Calculated properties

near-interface V_O, monoclinic HfO<sub>2</sub>(001) on amorphous SiO<sub>2</sub> (6.0 Å into the amorphous SiO2 from interface 1, total charge 0, reaction: Si-Si + H2 → Si-H + H-Si) was studied in HSE (remark: one path at one site in one model; an end point may not be fully relaxed; not checked against measurements), where its transition-state energy relative to the isolated neutral site and gas-phase H<sub>2</sub> equals 2.64 eV and its final-state energy, E<sub>FS</sub>, with the bare neutral site and H<sub>2</sub> in the gas phase as the energy zero equals 0.14 eV. Within r²SCAN, O vacancy in the vicinity of the a-InGaZnO<sub>4</sub>/a-SiO<sub>2</sub> interface (3.1 Å into the amorphous InGaZnO4 from interface 2, total charge 0, reaction: the O vacancy + H2 → 2 H on its cations) (remark: one path at one site in one model; an end point may not be fully relaxed; more than one step, with one saddle converged; not checked against measurements) is found to have a transition-state energy relative to the isolated neutral site and gas-phase H<sub>2</sub> of 1.29 eV. an O vacancy near the interface of SiO<sub>2</sub> on Si<sub>0.75</sub>Ge<sub>0.25</sub>(001) at the in-plane lattice constant of Si (2.0 Å into the amorphous SiO2 from interface 1, total charge 0, reaction: Si-Si + H2 → Si-H + H-Si) was studied in r²SCAN (remark: one path at one site in one model; may include a change elsewhere in the stack; not checked against measurements), where its transition-state energy relative to the isolated neutral site and gas-phase H<sub>2</sub> equals 2.01 eV and its final-state energy, E<sub>FS</sub>, with the bare neutral site and H<sub>2</sub> in the gas phase as the energy zero equals -0.35 eV.